Calculated properties

Compound	Symmetry	Case	Method	Remark	Result	measured
amorphous phase of In-Ga-Zn-O with 3:2:1 cation stoichiometry	-	O atom (bonded to 1 In, 1 Ga and 1 Zn at 1.83 to 2.12 Å), defect-free, melt-quenched sample 4	HSE06 on r²SCAN geometries	such values missed their lab check; a learned potential made the glass	electric quadrupole coupling constant C_Q of the O-17 nucleus 6.16 MHz	-
Si–O bond cleavage in Si(OSiH3)3-OH (a cluster model of SiO2) by NH3 in aqueous solution	-	3 additional explicit water molecules, 1 M etchant, associative mechanism	ωB97M-V/SMD//B3LYP-D4	this method missed its lab check; a structure keeps a stray imaginary mode	relative Gibbs energy of intermediate 3 (adduct, 25 °C, separated reactants = 0) 98.3 kJ mol⁻¹	-
c-In2O3	-	substitutional N impurity at the O site paired with a substitutional Ga impurity at the In site, charge 0, spin 1/2, on the In site with 6 O at a mean 2.19 Å, about C1 symmetry, nucleus: In with 5 O at 2.15 to 2.23 Å and 1 N at 2.18 Å, 2.18 Å from the atom with the most spin	hybrid DFT (HSE06)	the isotropic part lacks core polarization	¹¹⁵In hyperfine A-tensor eigenvalue with the smallest absolute value -183 MHz; principal ¹¹⁵In hyperfine coupling constant of intermediate magnitude -184 MHz; principal ¹¹⁵In hyperfine coupling constant of largest magnitude -190 MHz	-
gaseous Ti(vinyl)(NMe2)3⁺	-	doublet, rearranged, cation of: tris(dimethylamido)(vinyl)titanium	ωB97X-D3(BJ)	-	d_min(Ti–C) 2.024 Å; d_min(Ti–N) 1.848 Å	-
F-covered Ru(10-10) (4.4 F atoms per nm² on the terrace)	-	etch step *RuO + *F → RuOF(g) (the Ru is an adatom, and takes F from the terrace), 0.92 nm² surface cell	RPBE//r²SCAN+rVV10	not checked against measurements; its electronic state is in doubt; r2SCAN+rVV10's magnetism here may be an artefact; the open-shell product is less sure; the saddle may be that of another motion	effective barrier including desorption, defined as the largest rise from any state to a later state 4.01 eV	-
amorphous Ta2O5 sandwiched between TiN(001) electrodes	-	N atom (bonded to 1 Ta at 2.11 Å and 5 Ti at 2.12 to 2.18 Å; in the electrode's outer plane) in a stack	DFT (r2SCAN)	one small model of the interface	N Bader charge (ground state) -1.85 e	-
C	Fd-3m	Al on C's site next to O on C's site, charge 0, Cs symmetry, atom: the defect's O, with 2 C and 1 Al as neighbours	HSE06 at r²SCAN's lattice	-	Einstein wavenumber ν̃_E in the stiffest direction with the remaining atoms held fixed 896 cm^-1	-
ZrSi2	Cmcm	-	PBEsol on r²SCAN geometries	-	E_f -0.76 eV atom⁻¹	formation enthalpy = -0.55073 eV/atom (298 K)
amorphous In-Ga oxide (In:Ga = 1:2)	-	Ga atom (bonded to 4 O at 1.81 to 1.89 Å), defect-free, quenched sample 4	DFT (r2SCAN)	such values missed their lab check; a learned potential made the glass	C_Q(⁷¹Ga) -12.2 MHz; EFG asymmetry parameter η 0.38	-
AlN	-	substitutional Zn impurity at the Al site paired with a substitutional Zn impurity at the Al site, charge +1, spin 3/2, about Cs symmetry, nucleus: N with 3 Al at 1.89 to 1.91 Å and 1 Zn at 2.17 Å, with the most spin, mean of 2 alike	DD-PBE0 on HSE06 geometries	-	isotropic ¹⁴N hfcc 5.02 MHz; dipolar hyperfine coupling T of ¹⁴N (A∥ = A_iso + 2T) 9.32 MHz; ¹⁴N quadrupole coupling constant e²qQ/h 5.20 MHz; local spin population from Voronoi analysis 0.583 electrons	-
amorphous phase of In-Ga-Zn-O with 1:2:1 cation stoichiometry	-	O atom (of a hydroxyl; neighbours Ga at 1.93 Å (which has 4 O), Zn at 1.98 Å (4 O), In at 2.43 Å (6 O); H at 0.985 Å; 0.99 Å from the defect) at an O vacancy holding two H (charge +2; as one H on metal and a hydroxyl; the missing O was bonded to 2 Ga and 1 Zn; nearest metals Ga at 1.6 Å, Zn at 2.7 Å, Ga at 2.8 Å, Ga at 2.8 Å and Ga at 3.1 Å)	LAK on r²SCAN geometries	such values missed their lab check; a learned potential made the glass	electric quadrupole coupling constant C_Q of the O-17 nucleus -4.50 MHz; EFG asymmetry parameter η 0.46	-
clean W(110)	-	surface W atom (bonded to 10 W, and to O of the adsorbate; 0.2 Å above the adsorbate-free surface's top heavy atom) beside intact adsorbed benzaldehyde, at a coverage of 0.88/nm²	PBEsol ΔSCF on r²SCAN+rVV10 geometries	its lab check passed, but had no case like this	BE(W 4f7/2) relative to the Fermi edge with single-line experimental calibration 31.67 eV; W 4f7/2 CLS relative to the substrate component 0.28 eV	-
2×1-reconstructed Si0.5Ge0.5(100) with one H on each dimer atom, modified by H-to-F replacement at 6.5 per nm²	-	recoil ejection of F from the surface, topmost F, bonded to 1 surface Si atom, initial velocity along the outward normal, 1.22 nm² supercell, T = 0 K	RPBE on r²SCAN geometries	not checked against measurements	vertical dissociation energy for removing a neutral fluorine atom at fixed geometry 6.33 eV	-
the gas-phase protolysis Ir(cod)Cp + HCOOH → Ir(HCOO)(cod) + CpH	-	cod: 1,5-cyclooctadiene	r²SCAN-D4//ωB97X-D3(BJ)	the same calculation in ωB97M-V missed its lab check on activation energies; the saddle lies below the separated products; part of the path wasn't followed, so the barrier may be higher	ΔH‡ (298 K, singlet path, vs. separated reactants) 59.4 kJ mol⁻¹	-
clean α-Al2O3(0001) surface	-	band of the Al-O stretch of O bonded to three Al and Hf (mixed with the Hf-O stretch of O bonded to Al and Hf; symmetric Hf-O stretch of O bonded to three Al and Hf; one mode per cell) at the reacting site after the step HfCl3* → HfCl2* + Cl* (earlier: HfCl4 dissociates at its bond to Cl), cell area 1.4 nm²	DFT (PBEsol)	other bonds also changed, which the equation doesn't show; the product may have lower forms	mean internuclear distance r of the bonds taking part in the stretch 1.860 Å	-
fluorinated monoclinic HfO2(-111) surface at a F coverage of 18.3 nm⁻²	-	reaction Hf* + 4 F* + en(g) → Hf vacancy + HfF4(en)(g) (en = ethylenediamine) at a top Hf atom (originally bonded to 6 F; already out on the surface, 6.3 Å from its lattice site), 1.31 nm² supercell with the surface rebuilt	rev-vdW-DF2//r²SCAN+rVV10	not checked against measurements; the surface has many rebuilt forms, and lower ones may exist; the surface is metastable, as it has a lower form	overall reaction energy, normalized per atom removed 0.23 eV	-
Si(110), with one H on each top Si atom	-	etch step (*Si)(*SiH)2Si(OH) + HF(g) → (*SiH)2SiF(OH) + *SiH (HF breaking the Si-Si back bond), 1.25 nm² cell	HSE06-D3(BJ)//r²SCAN+rVV10 with a CCSD(T) cluster correction	not checked against measurements	E_ads = E(surface + reactant) − E(surface) − E(reactant) -0.39 eV; product energy minus the sum of the isolated reactant energies -0.89 eV	-
5-fold site on the GaF3(01-12) surface	-	ligand transfer F* + NbCl5 → Cl* + NbFCl4, which hands Cl to a top Ga atom (originally bonded to 5 F), 2.01 nm² surface cell	rev-vdW-DF2//r²SCAN+rVV10	r2SCAN+rVV10 missed its lab check on barriers; a lower path may exist; a more strongly bound state lies off this path; no saddle was found; the ligand ends on another atom	effective barrier including desorption, defined as the largest rise from any state to a later state 0.98 eV	-
cassiterite (SnO2)	-	substitutional Se impurity at the O site, charge q = 0, with off-site relaxation of Se	r²SCAN + T-matrix	not checked against measurements	frequency of the lowest phonon-scattering resonance, sharp or broad, determined from scattering phase shifts 2.6 THz	-
Si-terminated hexagonal MoSi2(10-11) with one Mo atom 4.6 Å below the surface replaced by Sc	-	-	RPBE on rescaled rev-vdW-DF2 geometries	the same calculation in rev-vdW-DF2 missed its lab check on pure metals	substitution energy of Sc for Mo relative to bulk Sc and bulk Mo 0.64 eV	-
the reaction SiH2Cl2* → SiHCl2* + H* on Si-terminated Mo3Si(110) precovered with 14.8 F per nm²	-	1.35 nm² cell	r²SCAN+rVV10//rev-vdW-DF2	not checked against measurements; the surface itself rearranges; the layer rearranges into a lower form than its reference; it may split as it lands; the layer rearranges into a higher form than its reference, and a lower one may exist; the layer has a lower arrangement that the search missed; may include a further rebuilding of the surface	energy of reaction with all species adsorbed separately -0.41 eV	-
clean InAs (110) facet	-	reaction Zn(C2H5)2(g) → ZnC2H5* + C2H5* (dissociative adsorption; ZnC2H5 goes to the As atom and C2H5 to the In atom) at two bonded surface atoms (bare In and bare As), 1.57 nm² surface cell	transition-state theory on r²SCAN+rVV10	this method missed its lab check on barriers	log k (base 10, s⁻¹) referenced to the adsorbed state, T = 400 °C 9.5; log k (base 10, s⁻¹) referenced to the adsorbed state, T = 550 °C 10.0; log k (base 10, s⁻¹) referenced to the adsorbed state, T = 700 °C 10.3	-
MFM capacitor at 0 V (ferroelectric: Pca21 Hf0.5Zr0.5O2 (111), both electrodes: Ir (111))	-	6 cation planes thick, ordered alloy, fcc Ir strained to fit the film, abrupt single-domain model, polarization counted from cubic fluorite, with 1/2 O removed and 1/2 F added for each outermost cation at its top interface, polarized toward the top interface	r²SCAN+rVV10	not checked against measurements	out-of-plane zero-field polarization of the structure at the film center, relative to cubic fluorite 31.9 μC/cm2; D (mid-film) 31.9 μC/cm2; εzz at the film center (relative to bulk at the same in-plane lattice) 0.0 %; mean out-of-plane polar cation–anion displacement δz in the bulk crystal 0.17 Å	-
[Fe(C7H5O2)(H2O)5]²⁺ dissolved in water	-	octahedral, sextet, ligand bound by 1 carboxyl O; ligand, in any protonation state: benzoate	B3LYP-D4/C-PCM with no outer waters	-	bond length r(O-H) at the H bearing the most positive charge 0.973 Å; zero-point vibrational energy 600.0 kJ mol⁻¹; number of atoms coordinated to Fe 6	-